Calculated properties

HSE06 predicts that P42/nmc-phase Hf0.5Zr0.5O2 (tetragonal) (stress-free, one quasi-random Hf16Zr16O64 cell) (remark: not checked against measurements) has a mean optical permittivity of 4.60.
PBEsol predicts that monoclinic (P21/c) HfO2 with Y on 12.5% of the cation sites and F on 6.25% of the anion sites (stress-free, one quasi-random Hf28Y4O60F4 cell) (remark: not checked against measurements) has a mean optical permittivity of 4.71.
PBEsol gives monoclinic HfO2 (space group P21/c) in which aluminum substitutes for 6.25% of the cations, filling one by one consecutive cation layers normal to b of the polar phase, and 1.56% of the oxygen sites are left empty to compensate (stress-free, Hf30Al2O63 cell) (remark: not checked against measurements) a mean optical permittivity of 4.83.
r2SCAN predicts that monoclinic Hf0.5Zr0.5O2, space group P21/c, doped with magnesium (3.12% of cation sites) and containing 1.56% compensating oxygen vacancies (stress-free, one quasi-random Zr16Hf15MgO63 cell) (remark: not checked against measurements) has a mean optical permittivity of 4.63.
r2SCAN gives polar Pca2₁ Hf0.5Zr0.5O2 containing Co on 6.25% of cation sites together with compensating O-site vacancies on 3.12% of O sites (stress-free, one quasi-random Hf15Zr15Co2O62 cell) (remark: not checked against measurements) a mean optical permittivity of 4.84.
PBEsol predicts that monoclinic ZrO2, space group P21/c, with Ba on 3.12% and Ta on 6.25% of cation sites (stress-free, one quasi-random Zr29Ta2BaO64 cell) (remark: not checked against measurements) has a mean optical permittivity of 5.37.
r2SCAN gives P42/nmc tetragonal HfO2 containing 6.25% lutetium and 6.25% niobium on the metal sites (stress-free, one quasi-random Hf28Lu2Nb2O64 cell) (remark: not checked against measurements; the tetragonal cell is distorted, and is tetragonal only on average; the cell is held, and may deform if free) a mean optical permittivity of 4.77.
r2SCAN+rVV10 gives monoclinic (P21/c) HfO2 with Gd on 6.25% and Sc on 6.25% of cation sites and compensating vacancies on 3.12% of O sites (stress-free, one quasi-random Hf28Gd2Sc2O62 cell) (remark: not checked against measurements) a mean optical permittivity of 4.49.
PBEsol gives monoclinic Hf0.5Zr0.5O2, space group P21/c, doped with manganese (3.12% of cation sites) and containing 1.56% compensating oxygen vacancies (stress-free, one quasi-random Zr16Hf15MnO63 cell) (remark: not checked against measurements) a mean optical permittivity of 5.13.
r2SCAN predicts that tetragonal (P42/nmc) Hf0.5Zr0.5O2 doped with 6.25 at.% Ce (cation basis) (stress-free, one quasi-random Hf15Zr15Ce2O64 cell) (remark: not checked against measurements) has a mean optical permittivity of 5.05.
PBEsol gives polar orthorhombic (Pca21) HfO2 with Ca on 6.25% of the cation sites and Mo on 6.25% of the cation sites (stress-free, one quasi-random Hf28Ca2Mo2O64 cell) (remark: not checked against measurements) a mean optical permittivity of 5.39.
PBEsol predicts that monoclinic ZrO2, space group P21/c, doped with dysprosium (12.5% of cation sites) and containing 3.12% compensating oxygen vacancies (stress-free, one quasi-random Zr28Dy4O62 cell) (remark: not checked against measurements) has a mean optical permittivity of 5.13.